{"compound": "Si(110), with one H on each top Si atom", "system": "etch step (*Si)(*SiH)2SiH + HF(g) + HF(g) → (*Si)(*SiH)2SiF + HF(g) + H2(g) (HF replacing H, with a second HF as the proton's relay), 1.25 nm² cell", "method": "r2SCAN+rVV10", "change in the slab's outward dipole per simulation cell on going from the unreacted surface to the saddle point [e Å]": -0.15, "Hirshfeld charge at the saddle point on the Si atom taking part in the reaction [e]": 0.16, "outward surface dipole change per cell from before to after the step, with any gas-phase product removed [e Å]": -0.10}
{"compound": "hydroxylated (0001) surface of α-quartz SiO2 with 9.7 geminal Si-OH groups per nm²", "system": "etch step (*O)SiF3 + CF4(g) → *OCF3 + SiF4(g) (CF4 breaking the last Si-O back bond; once the site has reacted with 1 HF), 1.44 nm² surface cell", "method": "r2SCAN+rVV10", "outward surface dipole change per cell from before to after the step, with any gas-phase product removed [e Å]": 0.11}